Calculated properties

When a Cl atom (bonded to Ta; Cl-Ta 2.29 Å; one of 2 alike) of intact adsorbed TaCl5 on OH-terminated amorphous InGaZnO₄ (6.9 OH nm⁻²) (θ = 0.86 nm⁻²) is calculated with r2SCAN+rVV10 (remark: one small patch, and a learned potential made the glass; the surface is metastable, as it has a lower form; at best metastable, as a reacted form is lower; a bond of the surface opens), the height above the topmost non-hydrogen atom of the adsorbate-free surface is 2.8 angstrom.